Task: estimate the r2SCAN+rVV10 result for a molybdenum-for-cadmium substitution (Mo_Cd) in CdAs2 (cadmium diarsenide) (I4122, tetragonal) (1 out of 16).
Answer: total magnetic moment per cell 3.977 μB and largest single-site spin moment (m_max) 2.826 μB